crystal, space group, case, functional, remark, result
a parallel bilayer of HfS2 on ZrS2 midway between AbC AbC and AbC BcA stacking, -, "sites lettered from the bottom, anions in capitals, strained to a common lattice", optB86b-vdW, not checked against measurements; sensitive to the choice of valence shells, energy relative to AbC AbC stacking 26.20 meV per unit cell; interlayer spacing between the facing atomic planes 3.091 Å
an O vacancy holding one H in amorphous InGaZnO4 (cooled at 3 K/ps), -, -, hybrid DFT (HSE06), "a learned potential made the glass; not checked against measurements; leaves out levels buried in the valence band; some of its traps are shallow in r2SCAN, and may ionise in a larger cell", standard deviation over sites of the filled Kohn-Sham defect level (charge -1) 0.30 eV
"aminated monoclinic HfO2 (001), bearing 3.8 bridging NH2 per nm² and 3.8 bridging OH per nm²", -, "etch step *Hf + *OH + HI(g) → *Hf-I + H2O(g) (HI turning OH into H2O), lateral cell area of 1.06 nm²", transition-state theory on r2SCAN+rVV10, "not checked against measurements; the products lie above the transition state; the surface is metastable, as it has a lower form", "log10 of the rate of crossing the barrier in s⁻¹ (from the gas at 1 Torr, per free site, 250 °C) 4.6; log10 of the rate of crossing the barrier in s⁻¹ (from the gas at 1 Torr, per free site, 600 °C) 3.8; log10 of the rate constant of crossing the barrier in s⁻¹ (from the adsorbed state, 25 °C) 11.4; log10 of the rate constant of crossing the barrier in s⁻¹ (from the adsorbed state, 250 °C) 11.7; log10 of the rate constant of crossing the barrier in s⁻¹ (from the adsorbed state, 600 °C) 11.8"
amorphous In-Ga oxide (In:Ga = 2:1), -, "O atom (bonded to 3 In and 1 Ga; 3.75 Å from the defect) at interstitial H (charge +1; as a hydroxyl; nearest metals Ga at 2.4 Å, In at 2.7 Å, Ga at 2.8 Å, Ga at 3.0 Å and In at 3.2 Å)", LAK on r2SCAN geometries, such values missed their lab check; a learned potential made the glass, quadrupole coupling C_Q of ¹⁷O 2.21 MHz
AlN(0001) with 0.75 ML NH2 + 0.25 ML NH3 on the surface Al atoms, -, "butanal adsorbed, surface cell area 1.00 nm², p = 10 Pa", transition-state theory on rev-vdW-DF2//r2SCAN+rVV10, "not checked against measurements; a lower, reacted state exists; the polar slab has an unscreened field", "log10 of the equilibrium fractional coverage by the intact molecule, ignoring reactions (250 °C) -8.9"
the gas-phase dissociative electron attachment e⁻ + InH3(OH2) → InH2(OH2)⁻ (as loosely held pieces) + H, -, -, CCSD(T)//ωB97X-D3(BJ), not checked against measurements, thermochemical threshold energy at 0 K 1.55 eV
CuAu-I ordered GaInAs2, P-4m2, "In_As center, M_tot = 1 μ_B at q = +1, M_tot = 0 μ_B at q = 0", hybrid DFT (HSE06), such values missed their lab check, emission width at 0 K (electron capture at charge +1) 0.12 eV
"Gd,Ga-codoped polar orthorhombic (Pca2_1) Hf0.5Zr0.5O2 with Gd on 3.12% and Ga on 3.12% of the cation sites and compensating vacancies on 1.56% of the O sites", -, "zero stress, single Hf15Zr15GdGaO63 SQS, lowest-energy unconstrained switching path found, 32 f.u. reversed", DFT (r2SCAN), not checked against measurements, switching barrier 32.5 meV per formula unit
the gas-phase ligand exchange Ni(CH2CHCH2)Cp + SiH2Cl2 → NiHCp + SiHCl2CH2CHCH2, -, -, PW6B95-D3(BJ)//ωB97X-D3(BJ), not checked against measurements; the saddle lies below the separated products, "activation enthalpy at 298 K (from separated reactants, triplet path) 65.4 kJ/mol"
the gas-phase ion-pair formation e⁻ + Mo(CO)2(CNMe) → Mo(CO)2⁺ + CNMe⁻ (as loosely held pieces) + e⁻, -, CNMe: methyl isocyanide, CCSD(T)//ωB97X-D3(BJ), not checked against measurements; some of this molecule's thresholds have a large triples correction, thermochemical threshold energy at 0 K 9.52 eV
dangling bond on an N atom bonded to two Si atoms close to the interface of nitrided SiO2 with Si(001), -, "1.9 Å into the amorphous SiO2 from interface 2, total charge 0, reaction: N-H → bare N + H in a nearby bond", hybrid DFT (HSE06), one path at one site in one model; not checked against measurements, forward barrier 3.78 eV; reverse barrier 0.81 eV; reaction energy (final less initial state) 2.97 eV
"NF3 adsorbed on the clean, buckled-dimer Si(100)-p(2×2) surface", -, "adsorbed as the whole molecule, 0.85 per square nanometre", r2SCAN+rVV10, "at best metastable, as a reacted form is lower in r2SCAN+rVV10", shortest bond from adsorbate N to surface Si 2.25 Å; largest change in F-N bond length on adsorption -0.016 Å
reaction Ni(dmap)* → Ni* + dmap* on Al/Ni-terminated NiAl(110), -, dmap: 1-dimethylamino-2-propoxide, harmonic transition-state theory on RPBE//rev-vdW-DF2, -, "log10 of the forward rate constant in s⁻¹ (200 °C) 3.7; log10 of the forward rate constant in s⁻¹ (300 °C) 5.4; log10 of the forward rate constant in s⁻¹ (400 °C) 6.6; log10 of the backward rate constant in s⁻¹ (300 °C, per site at unit coverages) 12.0"
monoclinic Pd2Ca5, C2/c, r2SCAN-optimized geometry with lattice parameters b < c < a, HSE06 + Boltzmann transport with a constant relaxation time, the same calculation in r2SCAN missed its lab check on Hall coefficients for a constant mean free path, ordinary weak-field Hall coefficient at 295 K (negative if electron-like) (averaged over directions) -3.59 ×10⁻¹⁰ m³/C
fcc copper, -, r2SCAN-optimized geometry, r2SCAN + Boltzmann transport with a constant mean free path, this method missed its lab check, apparent carrier density from the size of the mean Hall coefficient at 295 K 17.5 ×10²² cm⁻³; Hall mobility at 295 K per nm of mean free path 0.544 cm²/(V s)
oxidative attack by H2O2 on the Si–H bond of SiH2F-H in water, -, "3 extra explicit H2O, [etchant] = 1 M, multistep oxidation pathway", PBE0-D3(BJ)/SMD//B3LYP-D4, this method missed its lab check, "Gibbs energy of the reactant complex relative to the separated reactants (25 °C) 23.8 kJ/mol; Gibbs energy of the first intermediate relative to the separated reactants (adduct, 25 °C) 15.9 kJ/mol; Gibbs energy of the second transition state relative to the separated reactants (2 H transfers, 25 °C) 39.3 kJ/mol; Gibbs energy of the second intermediate relative to the separated reactants (adduct, 25 °C) 34.2 kJ/mol; Gibbs energy of the third transition state relative to the separated reactants (Si-O forms, H-O forms, Si-H breaks and O-O breaks, 25 °C) 86.4 kJ/mol; Gibbs energy of the product complex relative to the separated reactants (25 °C) -429.8 kJ/mol"
gaseous Ru(CO)⁺, -, "quartet, cation of: carbonylruthenium", ωB97X-D3(BJ), -, zero-point energy 0.207 eV
"hydroxylated α-Al2O3(0001), with 15.3 bridging OH per nm²", -, "surface O atom (bonded to 2 Al, and to Al of the adsorbate; level with the adsorbate-free surface's top heavy atom; one of 3 alike) beside the adsorbed product of the step O-H* + (O)2AlCl* → (O)3Al* + HCl (earlier: AlCl3 monomer binds at O-H and loses Cl as HCl, then the grafted group loses Cl as HCl to another O-H), coverage 0.73 per nm²", r2SCAN+rVV10, the product may have lower forms, shortest bond length O-Al 1.79 Å; longest bond length O-Al 1.88 Å; bond length O-Al (to the adsorbate) 1.73 Å
3C-SiC (space group F-43m) doped with 1.5×10²¹ cm⁻³ Al occupying 3.12% of the C sites, -, "regularly spaced neutral dopants, constrained to the pristine r2SCAN cell, no SO coupling", HSE06 on r2SCAN geometries, not checked against measurements, "band velocity relative to the undoped band's (corrected for the array's band folding, valence band, at the level that one hole per dopant would reach) 0.94; spectral weight kept by the unfolded band (valence band, at the level that one hole per dopant would reach) 67 %; share of the band on Al (valence band, at the level that one hole per dopant would reach) 0.6 %; share of the band on the replaced atom before doping (valence band, at the level that one hole per dopant would reach) 2.3 %"
amorphous Si3N4 with surface densities of 4.3 NH2 and 4.3 NH per nm², -, "reaction N-H* + MoO2Cl2 → N-MoO2Cl* + HCl at a full inhibitor layer of CF3COOH (bound by CF3COOH + NH2* → C2O2F3* + NH3; 3.4 per nm²), less one molecule per cell,, surface cell area 1.16 nm², p = 10 Pa", transition-state theory on ωB97M-V//r2SCAN+rVV10, not checked against measurements; its edge-sharing tetrahedra may be unusually reactive; one patch of a glass that a learned potential made; the slab has a lower form; with estimated vibrations, Arrhenius activation energy of the reaction from the adsorbed state (400 °C) 1.17 eV; log10 of the rate constant of the reaction from the adsorbed state in s⁻¹ (400 °C) 4.5; log10 of the reverse rate constant in s⁻¹ (400 °C) 12.5; log10 of the reaction probability per collision (400 °C) -6.2
gas-phase reaction VCl4 + H2O → VCl3(OH) + HCl, -, -, transition-state theory on PBE0-D3(BJ), not checked against measurements; the barrier from the reactants' complex may be much higher, log10 of the rate per molecule in s⁻¹ under 100 Pa of the co-reactant (200 °C) -0.9; log10 of the rate per molecule in s⁻¹ under 100 Pa of the co-reactant (300 °C) -0.2; log10 of the rate per molecule in s⁻¹ under 100 Pa of the co-reactant (400 °C) 0.3
hexagonal Laves phase Ir2Mg, -, r2SCAN-optimized geometry, r2SCAN with spin–orbit coupling, -, "product ρλ of resistivity and mean free path (constant mean free path, along a) 15.4 ×10⁻¹⁶ Ω m²; product ρλ of resistivity and mean free path (constant mean free path, along c) 11.4 ×10⁻¹⁶ Ω m²; product ρλ of resistivity and mean free path (constant mean free path, from the conductivity's mean over directions) 13.8 ×10⁻¹⁶ Ω m²"
clean W(110), -, "reaction MoF6 → MoF5* + F* at a full inhibitor layer of pyridine (bound by pyridine → C5H4N* + ½ H2; 4.7 per nm²), less one molecule per cell,, surface cell area 1.48 nm², p = 10 Pa", transition-state theory on optB88-vdW//r2SCAN+rVV10, "not checked against measurements; from a constrained structure, not a true saddle; the adsorbed precursor is ionized, so this holds only at about one per cell; the inhibitors move aside, over an unknown barrier; the rate leaves out the wait in a deeper state, so may be far too fast; the top may be a constrained point on the way into the layer; with estimated vibrations", "log10 of the net rate per site in s⁻¹, ignoring competing reactions (250 °C) 4.2; log10 of the net rate per site in s⁻¹, ignoring competing reactions (400 °C) 4.1; log10 of the net rate per site in s⁻¹, ignoring competing reactions (550 °C) 4.1"
porous organosilicate glass (SiCOH) with two methyl groups to three Si (modelled as Si27C18O45H54), -, "reaction Si-O + H2 → Si-H + H-O of one molecule with one Si-O bond, lowest found in a search over such bonds", r2SCAN+rVV10, "barely checked against measurements; the glass is a bond-switching model; probably about 0.2 eV too low, to judge by coupled cluster on molecules", transition-state energy (relative to the free gas and the empty glass) 2.49 eV
the gas-phase dissociation MoMe → Mo + CH3, -, -, B2GP-PLYP-D3(BJ)//ωB97X-D3(BJ), not checked against measurements, bond dissociation energy at 0 K 2.10 eV
GaN(0001) surface with 75% of the surface Ga sites terminated by NH2 and 25% by NH3, -, "band of the torsion of NH2 bonded to Ga (the 4th highest in wavenumber of 4 such; 2 modes per cell), lateral cell size 1.0 nm²", r2SCAN+rVV10, "the slab has an unscreened polarization field; less sure, as it couples to atoms that were held", harmonic wavenumber of the band's lowest mode 356 cm-1; harmonic wavenumber of the band's highest mode 361 cm-1
gaseous Co(C2H4)2, -, name: bis(ethylene)cobalt, ωB97M-V//ωB97X-D3(BJ), spin-contaminated, Co 3d share of the orbital emptied by vertical ionization 80 %; Co 4s share of the orbital emptied by vertical ionization 15 %; C 2p share of the orbital emptied by vertical ionization 4 %; root-mean-square radius of the orbital emptied by vertical ionization 1.1 Å
clean Si(001) 2×1, -, "reaction PH3(g) → PH2* + H* (dissociative adsorption; PH2 goes to the Si atom and H to the As atom) at the two atoms of one dimer (bare Si and bare As), 2.36 nm² slab cell", transition-state theory on r2SCAN+rVV10, this method missed its lab check on barriers; a higher saddle may lie on the way; the adsorbed state is at another site, "log10 of the rate constant of crossing the barrier in s⁻¹ (from the adsorbed state, 400 °C) 3.2; log10 of the rate constant of crossing the barrier in s⁻¹ (from the adsorbed state, 600 °C) 5.3; log10 of the rate constant of crossing the barrier in s⁻¹ (from the adsorbed state, 800 °C) 6.7; log10 of the rate constant of crossing the barrier in s⁻¹ (from the adsorbed state, 1000 °C) 7.6"
gaseous Mo(C2H4), -, name: (ethylene)molybdenum, ωB97X-D3(BJ), -, zero-point energy 1.408 eV; lowest harmonic wavenumber 502 cm-1; highest harmonic wavenumber 3173 cm-1
gas-phase reaction CH3CH2SH + SiCl(OSiH3)3 → HCl + Si(OSiH3)3(SCH2CH3), -, second reactant: a molecular model of a chloride; surface modeled: silica, transition-state theory with Eckart tunneling on ωB97M-V//ωB97X-D3(BJ), not checked against measurements, "log10 of the rate constant in cm³ molecule⁻¹ s⁻¹ (100 °C, high-pressure limit) -32.5; log10 of the rate constant in cm³ molecule⁻¹ s⁻¹ (200 °C, high-pressure limit) -29.2; log10 of the rate constant in cm³ molecule⁻¹ s⁻¹ (300 °C, high-pressure limit) -27.1; log10 of the rate constant in cm³ molecule⁻¹ s⁻¹ (400 °C, high-pressure limit) -25.5"
wurtzite Al0.67Sc0.33N(0001) film sandwiched between two Al(111) electrodes under short-circuit boundary conditions, -, "monodomain ferroelectric 10 cation layers thick, fcc Al strained to be commensurate with it, less abundant cation ordered into zigzag chains, sharp interfaces", RPBE on r2SCAN+rVV10 geometries, the same calculation in r2SCAN+rVV10 missed its lab check; an electrode reconstructed; includes any change in the interface's bonding, change in the electron barrier on polarization switching (pointing away from the electrode minus toward it) -0.15 eV
N on O's site in amorphous In-Ga-Zn oxide (In:Ga:Zn = 5:1:3), -, "at an O site originally bonded to Ga at 1.79 Å, Zn at 1.88 Å, In at 2.10 Å, Fermi level at the conduction band minimum, against ½N2 and ½O2", HISS, "a learned potential made the glass; not checked against measurements, and a related check on crystals missed; one site in one model", formation energy (charge +1) 5.25 eV; formation energy (charge -1) 4.77 eV